First-principles data

According to rev-vdW-DF2, the band of the antisymmetric Si-O stretch of OH bonded to Si (one mode per cell) at the reacting site before the step (O)2Hf(NEtMe)2* + H2O → (O)2Hf(NEtMe)(OH)* + HNEtMe (earlier: Hf(NEtMe)4 binds at O-H and loses NEtMe as HNEtMe, then the grafted group loses NEtMe as HNEtMe to another O-H) on OH-terminated amorphous SiO2 (4.1 OH nm⁻²) (1.5 nm² surface cell) (remark: not checked against measurements; one small patch, and a learned potential made the glass) has an IR band intensity per simulation cell (electric field along the surface normal) of 5.2 km/mol.